Calculations on monoclinic CoPtCu10 (space group C2/m, no. 12) (at 1.5 GPa) with EAM (force field) (remark: without LO-TO splitting) yield a highest optical phonon frequency at Γ of 296 cm^-1. Calculations on tetragonal ZnVGe (space group P4/nmm, no. 129) with PBEsol yield an incompressibility of 128 GPa. With r2SCAN+D3(BJ), we obtain for trigonal TaPt2SSe5 (space group P3m1, no. 156) (+1.6% biaxial strain in the (0001) plane) a lattice parameter a of 3.672 Å, a c lattice constant of 16.68 Å, a volumetric mass density of 8.511 g/cm^3, a mean nearest-neighbour (NN) spacing of 2.525 Å, a minimum first-shell distance around Se of 2.492 Å and a longest Se–neighbour distance in the first coordination sphere of 2.628 Å. With SevenNet-0 (machine-learned potential), we obtain for CaLaAu2 (space group Fm-3m) a cell volume per atom of 25.8 Å^3/atom. With PBEsol, we obtain for hexagonal RbIrTe2 (space group P6_3/mmc, no. 194) (on the lattice of CsIrTe2) a lowest optical phonon frequency at Γ (imaginary shown as negative) of 21.14 cm^-1. With HSE06, we obtain for rhombohedral RhAl3S6 (space group R-3, no. 148) (-0.8% uniaxial strain along [0001]) a calculated band gap of 1.89 eV. Calculations on SnSi3 (space group Pmmn) (-4.5% uniaxial strain along [010]) with GFN1-xTB (tight binding) yield a strain energy per atom of 15.76 meV/atom and a tension-positive uniaxial stress of -4.599 GPa. Calculations on orthorhombic Y2InSn (space group Amm2, no. 38) with LDA yield a calculated band gap of 0.00 eV. Calculations on tetragonal ScPtRh2 (space group P4/mmm, no. 123) (at 10 GPa) with r2SCAN yield a DOS near E_F (about ±0.2 eV) of 0.740 states/eV per atom and a mean Fermi speed of 4.948 10⁵ m/s. Calculations on Ti3WPd2 (space group Cmmm) (at 1.5 GPa) with SG4 yield a DOS near E_F (about ±0.2 eV) of 0.935 states/eV per atom. With HSE06, we obtain for tetragonal Pb4CdTe5 (space group I4/m, no. 87) an electron effective mass m* of 0.17 m_e. Calculations on Rb2K3NaF6 (space group C2) with r2SCAN+D3(BJ) yield a calculated band gap of 5.94 eV.